polar o-Hf0.5Zr0.5O2 with 6.25% of the cations replaced by Y and 1.56% of the O sites left vacant as compensation, (111) film with εxx = εyy = -3% in the film plane, one Hf15Zr15Y2O63 SQS supercell, homogeneous reversal via space group Pbcm, O atoms traversing the cation planes
functional: r2SCAN+rVV10
saddle-point volume per cation site: 32.18 Å3
calculated band gap Eg (at the transition state): 3.69 eV

the reaction SiI2N(C(CH3)(NCH3))(CH3)* → Me-amd* + SiI2* on Si-terminated MnP-type RhSi(011) (axes b < a < c), Me-amd: N,N'-dimethylacetamidinate
functional: rev-vdW-DF2
remark: not checked against measurements
reaction energy E_rxn, non-interacting separate adsorbates: -0.25 eV

restructured amorphous Si3N4 surface bearing NH2 and NH following uptake of 3.4 HCl per nm², removal of one surface atom as NH3(g), 1.16 nm² supercell
functional: RPBE//r2SCAN+rVV10
remark: not checked against measurements; a rebuilt layer, which a real surface needn't reach; an upper bound; one patch of a glass that a learned potential made
lowest removal energy found among the sites, with any ligands supplied by the surface: 0.00 eV

EtNH2 adsorbed on bare Si(100), with buckled dimers (p(2×2)), not dissociated, surface concentration 0.85E14 cm-2
functional: RPBE-D3//r2SCAN+rVV10
remark: the same calculation in r2SCAN+rVV10 missed its lab check
adsorption energy, negative when adsorption is favourable: -1.66 eV

a-GaZnO (Ga:Zn = 1:5), Zn atom (neighbours O at 1.94, 1.94 and 1.96 Å; nearest metal Zn at 2.94 Å; 2.03 Å from the defect) at an O vacancy (charge +1; the missing O was bonded to 4 Zn; nearest metals Zn at 1.5 Å, Zn at 2.0 Å, Zn at 2.0 Å, Zn at 2.9 Å and Zn at 3.5 Å)
functional: r2SCAN
remark: not checked against measurements; a learned potential made the glass; the isotropic part lacks core polarization; this form is never the stable one in HSE06
A_iso(⁶⁷Zn): 91.0 MHz
smallest-magnitude principal value of the ⁶⁷Zn hyperfine tensor: 84.0 MHz
intermediate-magnitude principal value of the ⁶⁷Zn hyperfine tensor: 85.0 MHz
principal ⁶⁷Zn hyperfine coupling constant of largest magnitude: 102 MHz

substitutional N at the O site in low-density amorphous InGaZnO4 (ρ = 5.53 g/cm³), O site, d(Ga–O) = 1.81, 1.90 Å and d(In–O) = 2.14 Å in the defect-free cell
functional: DD-PBE0
remark: a learned potential made the glass; not checked against measurements, and a related check on crystals missed; one site in one model
energy of the oxygen vacancy filling reaction with half a molecule of N2 (defect charge 0 unfilled and -1 filled, Fermi level at the conduction band minimum, negative if favoured): 0.22 eV
energy of the oxygen vacancy filling reaction with half a molecule of N2 (defect charge +2 unfilled and -1 filled, Fermi level at the conduction band minimum, negative if favoured): -0.34 eV

amorphous SiO2 surface with an OH density of 4.1 nm⁻², reaction O-[C4H12NSi]* + Ti(NMe2)4 → O-Ti(NMe2)3* + [C4H12NSi]NMe2 (Ti(NMe2)4 = tetrakis(dimethylamido)titanium) at a full inhibitor layer of bis(dimethylamino)dimethylsilane (bound by SiMe2(NMe2)2 + H* → SiC4H12N* + C2H7N; 2.1 per nm²), at a gas pressure of 10 Pa, in a 1.45 nm² simulation cell
functional: transition-state theory on rev-vdW-DF2//r2SCAN+rVV10
remark: not checked against measurements; an unconfirmed saddle; one patch of a glass that a learned potential made; the slab has a lower form; with estimated vibrations
log10(net TOF / s⁻¹) at 150 °C, without competing reactions: -25.0
log10(net TOF / s⁻¹) at 250 °C, without competing reactions: -21.0
log10(net TOF / s⁻¹) at 350 °C, without competing reactions: -18.2

hydrolysis of the Ge–H bond of Ge(OH)3-H in water, associative route in pure H₂O, 3 explicit waters in addition to the reactants
functional: LC-ωPBE-D3(BJ)/SMD//B3LYP-D4
remark: this method missed its lab check; in ωB97M-V/SMD it lies below a neighboring minimum, so is no barrier from that side
free energy of TS1 with respect to the isolated reactants at 25 °C (Ge–O formation with 2 H transfers): 77.7 kJ mol⁻¹

amorphous In-Ga-Zn oxide (In:Ga:Zn = 1:1:2), Zn atom (bonded to 4 O; 3.28 Å from the defect) at an O vacancy (charge 0; the missing O was bonded to 2 In and 2 Zn; nearest metals Zn at 1.7 Å, In at 2.2 Å, In at 2.6 Å, Zn at 3.0 Å and Ga at 3.1 Å)
functional: HSE06 on r2SCAN geometries
remark: such values missed their lab check; a learned potential made the glass
⁶⁷Zn C_Q: -14.6 MHz

hydroxyl-covered monoclinic ZrO2(-111) with a bridging OH density of 4.5 × 10¹⁴ cm⁻², surface Zr atom (bonded to 7 O, and to Cl of the adsorbate; 1.1 Å below the adsorbate-free surface's top heavy atom) beside reacted Si(nPr)Cl3 (split into C3H7Cl2Si (on O and Zr) and Cl (on Zr)), surface coverage 0.75 nm⁻²
functional: PBEsol ΔSCF on r2SCAN+rVV10 geometries
remark: its lab check passed, but had no case like this; other products may be lower; less sure for a transition metal in a compound
zirconium 3d5/2 core-electron binding energy shift (ΔCEBE) from the same level in the substrate: 0.30 eV

the aqueous cleavage of the Zr-O bond of Zr(OH)3-OZr(OH)3 (a cluster model of ZrO2) by OH⁻, 3 further explicit waters, etchant at 1 mol/L, hydrolysis
functional: ωB97M-V/C-PCM//B3LYP-D4
remark: this method missed its lab check; includes the metal's uptake of water; the metal may hold too few waters; forms with a further bridge, which can be much lower, were left out
G(reactant complex) − G(separated reactants) at 25 °C: -142.3 kJ mol⁻¹
relative Gibbs free energy of the Zr–O cleavage TS at 25 °C (separated reactants = 0): -84.6 kJ mol⁻¹
relative Gibbs energy of the post-reaction complex (25 °C, separated reactants as zero): -125.7 kJ mol⁻¹

upward diffusion of subsurface sulfur at the Ni/Si-terminated (111) facet of NiSi, axes b < a < c, 1.3 S atoms/nm², from its most stable site up to 2.15 Å deep to that on the surface
functional: r2SCAN+rVV10 + harmonic transition-state theory on rescaled rev-vdW-DF2 geometries and vibrations
remark: not checked against measurements; a whole plane shifted sideways, so it may depend on the slab's size; metastable, as a structure with a displaced host atom lies over 1 eV lower; rough, as the saddle is mainly a motion of other atoms; the saddle leads to a state with a displaced host atom; almost no barrier, so only a formal rate
common logarithm of the first-order rate constant (s⁻¹) at 200 °C: 13.0
common logarithm of the first-order rate constant (s⁻¹) at 300 °C: 13.1
common logarithm of the first-order rate constant (s⁻¹) at 400 °C: 13.1

Ti(CH2)(CH3)(a) → Ti(CH3)(a) + CH2(a), TiN(100), N/Ti termination
functional: optB88-vdW//rev-vdW-DF2
remark: this method puts whole depositions too far uphill
reaction energy E_rxn, non-interacting separate adsorbates: 1.97 eV

HF-mediated Si–O bond hydrolysis in Si(OH)3–OSiH3 (SiO2 cluster model) in water, explicit solvation by 3 further H2O, 1 mol dm⁻³ etchant, by an associative mechanism
functional: ωB97M-V/SMD//B3LYP-D4
remark: this method missed its lab check
gas-phase ΔEel part of the activation Gibbs energy at 25 °C: -16.3 kJ mol⁻¹
continuum solvation contribution to ΔG‡ at 25 °C: 20.0 kJ mol⁻¹
contribution of the zero-point energy change to the free energy of activation at 25 °C: 19.3 kJ mol⁻¹
thermal enthalpy correction to ΔG‡ (excluding ZPE) at 25 °C: -8.0 kJ mol⁻¹
entropic barrier −TΔS‡ at 25 °C: 71.9 kJ mol⁻¹

amorphous WO3 with 4.1 OH per nm² (a model of tungsten's native oxide), reaction O-H* + Ru(EtCp)2 → O-Ru(EtCp)* + EtCpH (Ru(EtCp)2 = bis(ethylcyclopentadienyl)ruthenium) at a full inhibitor layer of acetic acid (bound by AcOH + OH* → C2H3O2* + H2O; 3.4 per nm²), less one molecule per cell,, 1.46 nm² cell
functional: HSE06-D3(BJ)//r2SCAN+rVV10
remark: not checked against measurements; from a constrained structure, not a true saddle; one patch of a glass that a learned potential made
TS energy relative to separated reactants: 0.61 eV
change in transition-state energy on inhibition, inhibited minus uninhibited, most favourable site on each surface: 0.74 eV

Ir (space group Fm-3m), substitutional Nb (Ir site) at the 1/2⟨110⟩ dislocation of 60° character, b = 1/2⟨110⟩, line direction ⟨110⟩, slip plane (111), defect spacing of 8.1 Å along the line
functional: PBEsol
remark: the same calculation in r2SCAN missed its lab check in other metals
binding energy to the dislocation (positive = attractive): 0.59 eV